At the r²SCAN+rVV10 level, n = 3 Ruddlesden–Popper Sr4Ti3O10 shows an enthalpy of formation of -3.5 eV atom⁻¹.

At the DFT (PBE) level, cubic BaLaTi2O6 (No. 225) shows a bulk elastic modulus of 174 GPa.

According to DFT (r2SCAN), monoclinic Na5RhO4 (No. 12) has a mean atomic volume of 14 Å3/atom.

At the hybrid DFT (HSE06) level, KLiSe (P4/nmm) shows a magnetization M of 0.0 Bohr magnetons per atom.

At the r²SCAN+rVV10 level, monoclinic P8Cl (No. 12) shows an enthalpy of formation of -0.1 eV atom⁻¹.

According to DFT (r2SCAN), tetragonal KCuO (No. 141) has a ρ of 3.05 g/cm3, an energy above the lowest-energy combination of other phases of 88 meV per atom and a cohesive energy per atom of 3.53 eV atom⁻¹. Measurements on KCuO (KAgO type, I-4m2) find a density of 3.27 g/cm³ (directly measured density).

According to DFT (PBE), rhombohedral Pd2O3 (palladium sesquioxide) (No. 167) has a ρ of 7.40 g/cm3, an energy above the lowest-energy combination of other phases of 129 meV per atom, a cohesive energy per atom of 3.64 eV atom⁻¹ and a total DOS at the Fermi energy of 0.75 per eV per atom.

According to DFT (r2SCAN), Zr8Rh3Ag (P4/mmm) has a magnetization M of 0.0 Bohr magnetons per atom.